We ran transition-state theory on RPBE with r2SCAN+rVV10's prefactor on one Ag adatom on strained Au(111) (εxx = εyy = +1.5%) (remark: not checked against measurements) and found that its k_hop per path along the easiest direction (T = 25 °C) is 7.9e+10 s⁻¹.

We ran r2SCAN ΔSCF on an O atom (neighbours Zn at 1.92 Å (which has 4 O), Zn at 1.97 Å (4 O), Zn at 2.00 Å (4 O), In at 2.32 Å (6 O)) in amorphous In-Ga-Zn oxide (In:Ga:Zn = 5:1:3) (defect-free, quenched sample 5) (remark: not checked against measurements; a learned potential made the glass) and found that its O 1s core-level binding energy shift relative to the O average in the defect-free film is -0.04 eV.

We ran harmonic transition-state theory on optB88-vdW//rev-vdW-DF2 on Al(C2H5)2(Cp)* ⟶ Al(C2H5)(Cp)* + C2H5* on Al/Ru-terminated RuAl (110) (remark: the same calculation in rev-vdW-DF2 missed its lab check on barriers) and found that its log10 of the reaction probability per incident gas molecule at 300 °C is 0.0.

We ran rev-vdW-DF2 on the dissociation of Ni(CH3N(CH3)CH2C(CH3)O)* into Ni* and CH3N(CH3)CH2C(CH3)O* on Al-terminated NiAl(100) (remark: this method missed its lab check; an earlier saddle may be higher) and found that its forward activation barrier from the adsorbed reactant is 0.51 eV.

We ran HSE06 on r2SCAN geometries on a Zn atom (bonded to 5 O; to 4 O without the defect; 3.76 Å from the defect) at an O vacancy (charge +2; the missing O was bonded to 2 In and 2 Zn; nearest metals Zn at 1.8 Å, In at 2.6 Å, Zn at 2.6 Å, In at 2.7 Å and In at 3.4 Å) in a-In–Ga–Zn–O with cation ratio In:Ga:Zn = 2:1:3 (remark: such values missed their lab check; a learned potential made the glass; includes a lasting rearrangement of the glass) and found that its ⁶⁷Zn NQCC (C_Q) is -13.6 MHz.

When thermal ALD of W on W(110) from WH2Cp2, then O2, then H2 (doses: 10 Pa for 2 s then 100 Pa for 10 s then 100 Pa for 10 s, with 5 s purges) is calculated with a mean-field microkinetic model on optB88-vdW//rev-vdW-DF2 (worse than guessing on published processes) (remark: this model missed its lab check; the precursor already loosens a ligand as it lands; the model has no sink for the precursor's carbon, so any that stays limits growth; no sign that the precursor is stable; saturation is unsure, as dense layers rebuild the surface), the upper temperature limit of the ALD window (scanned from 50 to 400 °C) is 400 °C.

We ran PBEsol on the band of the bend of CH bonded to two C and three Mo (mixed with the bend of CH bonded to two C and two Mo; bend of CH bonded to two C, Mo and Pt; the highest in wavenumber of 4 such; 4 modes per cell) at the reacting site after the step Pt(MeCp)Me3 → Pt(MeCp)Me2* + Me* on uncovered (110) face of molybdenum (computational cell 1.1 nm² in area) (remark: such values missed their lab check in r2SCAN+rVV10; other bonds also changed, which the equation doesn't show; the product may have lower forms) and found that its intensity-weighted mean harmonic frequency is 1120 cm⁻¹.

When the surface step IrF6* + Si* → IrF5* + SiF* on an Ir(211) slab carrying 3.7 preadsorbed Si atoms per nm² (slab area 1.09 × 10⁻¹⁴ cm² per cell) is calculated with harmonic transition-state theory on optB88-vdW//rev-vdW-DF2 (remark: the same calculation in rev-vdW-DF2 missed its lab check on clean surfaces' barriers; it may split as it lands; only an estimate, as no saddle converged; may be too fast, as any rise to the separated fragments isn't counted), the log10 k_fwd (s⁻¹ per site, unit coverages) at 200 °C is 6.3, the log10 k_fwd (s⁻¹ per site, unit coverages) at 300 °C is 7.4 and the log10 k_fwd (s⁻¹ per site, unit coverages) at 400 °C is 8.1.

We ran DD-RSH-CAM on S replacing O in α-quartz SiO2 [P3221, #154] and found that its minimum S–O interatomic distance in charge state +4 is 1.69 angstrom, its displacement of S from the lattice site in charge state +4 is 1.80 angstrom, its minimum S–O interatomic distance in charge state +3 is 1.65 angstrom and its displacement of S from the lattice site in charge state +3 is 1.22 angstrom.

We ran ωB97X-D3(BJ) on the reactant adduct in the vapor-phase protolysis step WBr2F3 + HF → WBrF4 + HBr (multiplicity: doublet) and found that its r(W–Br) of the scissile bond is 2.49 angstrom, its Mayer bond order (MBO) of the W–Br bond cleaved during the reaction is 0.95, its r(H–F) of the scissile bond is 0.95 angstrom, its Mayer bond order (MBO) of the H–F bond cleaved during the reaction is 0.88, its W–F distance (bond formed in the reaction) is 2.35 angstrom and its Mayer bond order of the new W–F bond made by the reaction is 0.23.

When Ge(100)-(2×1), with one H on each dimer atom, after adsorbing 0.8 O per nm² (1.28 nm² cell) is calculated with rev-vdW-DF2//r2SCAN+rVV10 (remark: r2SCAN+rVV10 missed its lab check on level shifts), the ΔE_vac vs. the unmodified surface (referenced to the potential deep in the slab) is 0.01 eV.

When the complex formed by As at a substitutional site and a Si interstitial in Si (spin state with total moment 1 μB for defect charge +2 and 0 μB for defect charge +1, metastable form of the defect at charge +1) is calculated with HISS (remark: one charge is never the lowest (negative U); it has rearranged away from the named sites; the pair isn't bound at some charges; such values missed their lab check), the relaxation energy in charge state +2, from the equilibrium geometry of charge state +1 is 0.32 eV, the mean number of phonons emitted (Huang–Rhys factor) on relaxing in charge state +2 from the charge +1 geometry is 15, the effective phonon energy at charge +2, +2/+1 configuration coordinate is 21 meV, the relaxation energy in charge state +1, from the equilibrium geometry of charge state +2 is 0.23 eV, the mean number of phonons emitted (Huang–Rhys factor) on relaxing in charge state +1 from the charge +2 geometry is 14 and the effective phonon energy at charge +1, +2/+1 configuration coordinate is 16 meV.

When one Kr atom in amorphous GeSe2 network (lowest-energy interstitial site of one cell, centre 3.57 Å from the nearest pristine host atom, shortest contact with the host Kr···Se 3.72 Å, static configuration) is calculated with r2SCAN+rVV10 (remark: a learned potential made the glass), the atoms-in-molecules (AIM) charge on krypton is -0.02 e, the max. glass-atom displacement is 0.17 angstrom and the host strain energy is 0.02 eV.

When the complex formed by La replacing Hf and La replacing Hf in HfSiO4 [I41/amd, #141] (paramagnetic S = 1/2 center, net charge -1, roughly C2h geometry) is calculated with PBEsol on HSE06 geometries, the total spin population on the Hf atoms is -0.01 electrons, the total spin population on the La atoms is 0.03 electrons, the total spin population on the O atoms is 0.98 electrons and the total spin population on the Si atoms is -0.01 electrons.

We ran PBEsol on Co diffusion along the Σ7 (0001) twist grain boundary in hcp Ru (remark: the same calculation in r2SCAN missed its lab check) and found that its Em of the substitutional Co–Ru vacancy pair along [3-1-20] is 1.73 eV and its Em of the substitutional Co–Ru vacancy pair along [-15-40] is 1.73 eV.

When As on Al's site in wurtzite AlN [P63mc] (charge -2, As relaxed off the site) is calculated with r2SCAN + T-matrix (remark: not checked against measurements; the defect's scattering is probably a little low; a charged defect's resonance can depend on the cell's size), the lowest resonance frequency in phonon scattering from the phase shifts, including broad resonances is 2.9 THz.

We ran r²SCAN on a Ga atom (bonded to 4 O; to 5 O without the defect; 3.89 Å from the defect) at an O vacancy with one H 2.7 Å away (charge -1; as H on metal; the missing O was bonded to 2 In and 1 Ga; the metals nearest to the vacant site are In at 1.5 Å, Ga at 1.7 Å, In at 2.9 Å, Zn at 3.2 Å and In at 3.3 Å) in a-In–Ga–Zn–O with cation ratio In:Ga:Zn = 3:1:1 (remark: not checked against measurements; a learned potential made the glass; metals trap two of the electrons, and in HSE06 such forms are almost never as stable as charge +1; includes a lasting rearrangement of the glass; without the cell's charged background, about 0.2 eV higher per unit of positive charge; with the core hole its sign may differ) and found that its Ga 1s XPS binding energy shift (initial-state approximation) referenced to the mean of all Ga sites in the defect-free film is 0.51 eV and its initial-state chemical shift of the Ga 1s XPS binding energy from the same atom's defect-free value is 0.48 eV.

When Al(acac)I2 on the Al-terminated Ni2Al3(10-11) surface (acac: acetylacetonate) is calculated with rev-vdW-DF2 (remark: some starts fell apart, so it may be short-lived), the longest Al-I bond length in the adsorbate is 2.58 angstrom.

When the 22 non-hydroxyl O atoms (those within 4 Å of the defect) at an O vacancy holding two H (charge +2; as one H on metal and a hydroxyl; the missing O was bonded to 2 Ga and 1 Zn; nearest metals Ga at 1.8 Å, Ga at 2.1 Å, Zn at 2.5 Å, Ga at 2.9 Å and Ga at 3.1 Å) in amorphous Ga-Zn-O with Ga:Zn = 5:1 is calculated with r²SCAN (remark: not checked against measurements; a learned potential made the glass; without the cell's charged background, about 0.2 eV higher per unit of positive charge), the average initial-state O 1s BE shift vs. the same atoms in the defect-free cell is 0.23 eV.

We ran HISS on the H interstitial in bixbyite Sc2O3 (spin magnetic moments of 0 and 1 μB in charge states +1 and 0, respectively) (remark: one charge is never the lowest (negative U); this method missed its lab check) and found that its trap level Et − Ev (+/0) is 6.08 eV and its trap depth Ec − Et (+/0) is 0.57 eV.

When As replacing Si in α-Si3N4 (6c site, 4-fold coordinated by nitrogen, average site–N distance 1.74 Å) is calculated with r²SCAN (remark: this charge state isn't settled), the minimum As–N interatomic distance in charge state -5 is 1.90 angstrom and the displacement of As from the lattice site in charge state -5 is 2.79 angstrom.

We ran HSE06 on r2SCAN geometries on an O atom (bonded to 1 In and 3 Zn at 1.94 to 2.30 Å) in amorphous In-Zn-O with In:Zn = 2:1 (quenched structure 5, no defects) (remark: such values missed their lab check; a learned potential made the glass) and found that its ¹⁷O quadrupole coupling constant (C_Q) is -2.20 MHz.

We ran rev-vdW-DF2//r2SCAN+rVV10 on the removal of one surface atom as TiCl(g) on Cl-covered (7.7 per nm²) rearranged C54-TiSi2(001), starting from the bare surface (periodic surface cell, 1.57 nm² in area) (remark: not checked against measurements; a rebuilt layer, which a real surface needn't reach; an upper bound) and found that its energy required for removal at the least strongly held site found, any ligands being taken from the surface is 5.65 eV.

We ran LAK on r2SCAN geometries on an O atom (bonded to 3 Ga; 2.48 Å from the defect) at an O vacancy holding one H (charge -1; as H on metal; the missing O was bonded to 3 Ga; nearest metals Ga at 1.9 Å, Ga at 2.0 Å, Ga at 2.2 Å, Ga at 3.0 Å and Ga at 3.2 Å) in amorphous form of Ga2O3 (remark: such values missed their lab check; a learned potential made the glass; metals trap two of the electrons) and found that its ¹⁷O quadrupole coupling constant (C_Q) is 4.54 MHz.